third transition state in the aqueous cleavage of the Si-Si bond of Si(SiH3)F2-SiH3 (a cluster model of silicon) by F⁻, 4 further explicit waters, etchant at 1 mol/L, associative path; at this point: Si-O forms and 2 H transfers; B3LYP-D4/C-PCM; Si–Si distance to the leaving group: 4.292 angstrom; modulus of the imaginary frequency ω_i: 1089 1/cm; forming Si–O bond distance: 1.929 angstrom; forming bond–leaving group bond angle: 80 °